Calculated properties

hybrid DFT (HSE06) predicts that Ru at the Mg position in orthorhombic MgZnO2 (Pmc21, #26) (alloy with ordered site occupancies) (remark: less sure for a partly filled d or f shell; the host's gap may be too narrow) has a transition level above valence band (+2/+1) of 1.77 eV, a transition level below conduction band (+2/+1) of 2.10 eV, a transition level above valence band (+1/0) of 2.74 eV and a transition level below conduction band (+1/0) of 1.13 eV.

HISS gives Sb on Si's site near the interface of pseudomorphic Si0.75Ge0.25 on Si(001) (2.1 Å inside the Si0.75Ge0.25 layer from interface no. 1, 4-fold Si coordination) (remark: one site in one model; shallow levels aren't counted) a stable charge across the gap of Si0.75Ge0.25 of 1 e.

CCSD(T)//ωB97X-D3(BJ) gives the gas-phase ligand exchange Ti(N(CH3)2)2Cl2 + Si2H6 → TiH(N(CH3)2)2Cl + SiH3SiH2Cl (remark: not checked against measurements) a reaction enthalpy at 298 K of 113.0 kJ/mol.

PBE0-D3(BJ)/SMD//B3LYP-D4 with 12 explicit outer waters gives the aqueous equilibrium [Bi(C6H5N3)(H2O)7]³⁺ ⇌ [Bi(C6H5N3)(OH)(H2O)6]²⁺ + H⁺ (ligand, in any protonation state: benzotriazole) (remark: the same calculation in ωB97M-V/SMD missed its lab check; the method's mean absolute error on like measurements is 2.2 log units) a pKa at 25 °C of 0.0.

DD-PBE0 on HSE06 geometries gives vanadium at the B position in zinc-blende BN (charge 0, spin 1, about Td symmetry, nucleus: B with 4 N at 1.56 to 1.57 Å, 4.42 Å from the atom with the most spin, mean of 12 alike) an isotropic ¹¹B hyperfine coupling a of -0.02 MHz, an axial ¹¹B hyperfine coupling b (A∥ = a + 2b) of 0.27 MHz, a quadrupole coupling eQVzz/h of ¹¹B of 0.02 MHz and a net spin on the atom (in its Voronoi cell) of 0.000 electrons.

HSE06 at r2SCAN's lattice gives P at the Si position paired with F at the O position in hafnon (HfSiO4) (charge -4, C1 symmetry, local vibrational mode: the highest of 3, mainly a stretch of O-P, in a phonon gap) (remark: its lab check passed, but had no case like this) a harmonic wavenumber of 794 cm-1.

r2SCAN on HSE06 geometries gives Ni at the Ti position in rutile (TiO2) (charge +1, spin 1/2, about C1 symmetry, nucleus: Ti with 6 O at 1.82 to 2.24 Å, 2.24 Å from the atom with the most spin) (remark: not checked against measurements; this charge is never the stable one; the ground state is unsure) a quadrupole coupling eQVzz/h of ⁴⁷Ti of 21.3 MHz.

ωB97M-V/SMD//B3LYP-D4 predicts that the aqueous cleavage of the Si-Si bond of Si(SiH3)(OH)2-SiH3 (a cluster model of silicon) by F⁻ (2 further explicit waters, etchant at 1 mol/L, associative path) (remark: this method missed its lab check) has a Gibbs energy barrier at 25 °C (largest rise from the reactants or any minimum reached first) of 28.5 kJ/mol, a log10 of the Eyring rate per bond in s⁻¹ (25 °C, 1 mol/L of etchant) of 7.8 and a log10 of the second-order Eyring rate constant per bond in L mol⁻¹ s⁻¹ (25 °C, dilute limit) of 7.8.

BEEF-vdW on rev-vdW-DF2 geometries predicts that an ordered monolayer of the amine C12H27N (R-NH2 → RNH2*, R = dodecyl) on bare MgO(100) (3.79 molecules per nm², 1 per cell) (remark: not checked against measurements) has a reaction energy per molecule (from the uncoated surface and the gas, negative if favourable) of -1.16 eV.

optB88-vdW//rev-vdW-DF2 gives the reaction Cu(P(CH3)3)Cp(g) + 1/2 Al(C2H5)3(g) → Cu(s) + 1/2 Al(C2H5)2Cp(g) + 1/2 CpH(g) + P(CH3)3(g) + 1/2 C2H4(g) (remark: this method missed its lab check, putting depositions too far uphill) an electronic reaction energy of -0.10 eV, a reaction free energy with each gas at 1 bar (200 °C) of -0.76 eV, a reaction free energy with each gas at 1 bar (300 °C) of -0.88 eV and a reaction free energy with each gas at 1 bar (400 °C) of -1.00 eV.

B3LYP-D4/C-PCM gives the fourth intermediate in the aqueous cleavage of the Si-O bond of Si(OH)F2-OSiH3 (a cluster model of SiO2) by F⁻ (4 further explicit waters, etchant at 1 mol/L, associative path; at this point: adduct) a Si-O distance (bond to the leaving group) of 2.024 Å.

hybrid DFT (HSE06) predicts that an O vacancy with 2 N in place of 2 O beside it near the interface of amorphous Al2O3 on ZnO(11-20) (0.5 Å from interface 1 on the amorphous Al2O3 side) (remark: one site in one model) has a net spin moment (charge state 0) of 0.00 μB.

DFT (r2SCAN) gives Ni at the Ti position in hexagonal Ti2AlC (P63/mmc, #194) (remark: not checked against measurements) a solution energy (against bulk Ni and bulk Ti) of 2.68 eV.

RPBE on rescaled r2SCAN geometries gives the C_i-N_i defect pair in cubic Rh (Fm-3m, #225) (supercell with 108 lattice sites) (remark: not checked against measurements) a binding energy (of the most stable configuration found, positive if they attract) of -0.017 eV.

DFT (r2SCAN) predicts that antimony at the coincidence-lattice interface of molybdenum (110) with the (0001) face of β-phase Si3N4 (1.05 nm² of interface per solute atom, surface cell ratio 15:2, relative rotation 19.5°, residual Si3N4 strain 3.6% / 1.5%) (remark: not checked against measurements; an idealized interface, with no sites tried inside the Si3N4; the fracture surfaces are metastable) has a free-surface segregation energy from a substitutional site in bulk Mo (negative if bound) (solute on the Mo fracture surface) of -2.84 eV.

HSE06 on r2SCAN geometries gives a Ga atom (bonded to 5 O; 2.55 Å from the defect) at interstitial H (charge -1; as a hydroxyl; nearest metals Ga at 2.4 Å, Ga at 2.5 Å, Ga at 2.5 Å, Ga at 2.7 Å and Ga at 2.9 Å) in amorphous gallium zinc oxide with an atomic Ga:Zn ratio of 5:1 (remark: such values missed their lab check; a learned potential made the glass; metals trap two of the electrons; includes a lasting rearrangement of the glass) a quadrupole coupling C_Q of ⁷¹Ga of 21.3 MHz.